First-principles data

crystal	system	theory	remark	height above the mid-plane of the sheet [angstrom]
Sc adatom on free-standing 1H-WSe₂ monolayer with a WSe_3 vacancy cut from the upper face, one W removed with three of its Se neighbours	initial adsorption site, atom arriving from below	r²SCAN+rVV10	this method missed its lab check	-1.19
lone strontium atom on a free-standing one-layer 1H-MoSe₂ membrane with one missing Se atom in the top face	initial adsorption site, atom arriving from below	r²SCAN+rVV10	this method missed its lab check	-3.68
single Pb atom on freestanding monolayer 1H-WSe₂ with an O_Se substitutional defect in the upper face	deposited from above, final relaxed position	r²SCAN+rVV10	this method missed its lab check	3.54
one Sc atom on a substrate-free 1T-PtS₂ single layer with an isolated S vacancy in the upper atomic plane of S	initial adsorption site, atom arriving from below	r²SCAN+rVV10	this method missed its lab check	-1.72